First-principles data

FeCoPtNi [Pmmm, orthorhombic], (001) plane strained biaxially by +2%
functional: DFT-PBE
lattice constant a: 3.715 Å
lattice constant b: 3.737 Å
lattice constant c: 3.675 Å
density: 11.99 g/cm³
mean distance to the nearest neighbour: 2.613 Å
shortest distance from Co to its first shell of neighbours: 2.613 Å

V3B4 [Immm, orthorhombic], (010) plane strained biaxially by +2%
functional: DFT (r2SCAN)
calculated band gap: 0.00 eV

Be3CdO4 [Pm], on the lattice of Be3ZnO4
functional: DFT-PBEsol
static dielectric constant: 8.4

ordered CuSn0.5Ge0.5O3 [R3, rhombohedral]
functional: DFT-PBEsol
density: 6.675 g/cm³
mean distance to the nearest neighbour: 1.954 Å
lattice constant a: 5.113 Å
lattice constant c: 13.66 Å
mean distance from the Cu site to its 3 nearest neighbours: 2.018 Å

B2NP [P-6m2, hexagonal]
functional: DFT (LDA)
bulk modulus: 95 GPa

potassium hexafluoromolybdate(III) [Fm-3m, cubic]
functional: DFT-PBE
magnetic moment: 0.30 μB per atom

RuNiAl3 [I4mm, tetragonal], +2% biaxial strain in (110), no Poisson relaxation
functional: SevenNet-l3i5 (machine-learned potential)
energy relative to the unstrained cell: 10.43 meV/atom
mean in-plane stress, positive in tension: 6.017 GPa

Al3PAs2 [Imm2, orthorhombic], pressure: 6 GPa
functional: GFN1-xTB (tight binding)
volume: 20.0 Å³ per atom